DFT results

monoclinic AgCdInS3 in Cm, (100) surface by r2SCAN+rVV10 (remark: may be polar) → surface energy 0.66 J/m²
YFe5B2 in Immm, (130) surface by DFT-r2SCAN → surface energy 2.45 J/m²
CsYHgSe3 in Cmcm by DFT-r2SCAN → lattice thermal conductivity along a at 300 K by the Boltzmann equation in r2SCAN 1.29 W/(m K), lattice thermal conductivity along b at 300 K by the Boltzmann equation in r2SCAN 0.37 W/(m K), lattice thermal conductivity along c at 300 K by the Boltzmann equation in r2SCAN 0.90 W/(m K), free path beyond which half of the heat is carried at 300 K by the Boltzmann equation in r2SCAN 6.6 nm, mean lattice thermal conductivity with one isotope of each element at 300 K by the Boltzmann equation in r2SCAN 0.86 W/(m K), share of the heat-carrying phonons' scattering that is by four-phonon collisions at 300 K by the Boltzmann equation in r2SCAN 17.3 %
monoclinic Pr4GeSbTe2 in P2/m by r2SCAN+rVV10 → volume 32.0 Å³ per atom
monoclinic BiScTe3 in P2/m, temperature: 600, bands: hse06, carriers: electrons, doping: 19 by strained cells' levels (r2SCAN, without spin-orbit coupling) → electrons' deformation potential 1.0 eV
Li2SrAg2 in P4/mmm, (100) surface by DFT-r2SCAN → surface energy 0.65 J/m²
rhombohedral Ba2BiIrO6 in R-3 by DFT-r2SCAN → shear modulus 42 GPa, Young's modulus 115 GPa
rhombohedral Ho3ScO6 in R-3 by DFT-r2SCAN → lattice thermal conductivity along a at 300 K by the Boltzmann equation in r2SCAN 12.96 W/(m K), lattice thermal conductivity along b at 300 K by the Boltzmann equation in r2SCAN 12.96 W/(m K), lattice thermal conductivity along c at 300 K by the Boltzmann equation in r2SCAN 11.36 W/(m K), free path beyond which half of the heat is carried at 300 K by the Boltzmann equation in r2SCAN 136.0 nm, mean lattice thermal conductivity with one isotope of each element at 300 K by the Boltzmann equation in r2SCAN 12.43 W/(m K), share of the heat-carrying phonons' scattering that is by four-phonon collisions at 300 K by the Boltzmann equation in r2SCAN 2.4 %
rhombohedral La2TeBr2 in R-3m, (0001) surface by r2SCAN+rVV10 → work function 3.75 eV
hexagonal Rb2Te2 in P-62m by strained cells' stresses (r2SCAN+rVV10) → longitudinal modulus, as AMSET was given it 23 GPa
triclinic Li6V2O7 in P-1 by DFT-r2SCAN → largest atomic moment 0.73 μB, magnetisation 0.00 T, lead of parallel spins over the best other order -24 meV per magnetic atom
Ta3Pd2 in R-3m by r2SCAN+rVV10, from the Fermi surface → mean plasma frequency 5.76 eV
rhombohedral Pt2Te3 in R-3m by G₀W₀@r2SCAN → lifetime of electrons at 2 eV by G0W0 7.1 fs, inelastic mean free path of electrons at 2 eV by G0W0 3.3 nm, inelastic mean free path of electrons at 5 eV by G0W0 1.3 nm, lifetime of holes at 2 eV by G0W0 11.7 fs, inelastic mean free path of holes at 2 eV by G0W0 4.5 nm
Tl2Te3 in C2/c by Boltzmann equation in r2SCAN → mean width of the phonons, as a share of their frequency, in r2SCAN at 300 K 17.7 %
monoclinic Y2Ir2Si in C2/c by DFT-r2SCAN → energy of formation -1.04 eV per atom
tetragonal Ag2FeI4 in I-42m by DFT-r2SCAN → volume 37.3 Å³ per atom
thortveitite-type In2Ge2O7 in C2/m by r2SCAN+rVV10 → net moment 0.00 μB per atom
Ba2InTaO6 in Fm-3m by r2SCAN0 → energy of formation -3.01 eV per atom
Ba3LaO4 in R-3m, (01-18) surface by r2SCAN+rVV10 → work function 2.54 eV
cubic EuF2 in Fm-3m by DFT-r2SCAN → Young's modulus 86 GPa
L21 PrAg2In by anisotropic Eliashberg theory in r2SCAN → superconducting temperature by anisotropic Eliashberg theory in r2SCAN, with any correction for spin-orbit coupling 0.3 K
Lu2Mn2O7 in Fd-3m by Boltzmann equation in r2SCAN+U (remark: without scattering by spins) → ratio of the best direction's lattice thermal conductivity to the worst's at 300 K by the Boltzmann equation in r2SCAN+U 1.00, lattice thermal conductivity in its worst direction at 300 K by the Boltzmann equation in r2SCAN+U 4.39 W/(m K), mean lattice thermal conductivity in r2SCAN+U at 300 K 4.39 W/(m K)
rhombohedral SrSn3 in R-3m by r2SCAN, from the Fermi surface → mean plasma frequency 3.35 eV
monoclinic BaSnS2 in P2_1/c by r2SCAN+rVV10 → bulk modulus 33 GPa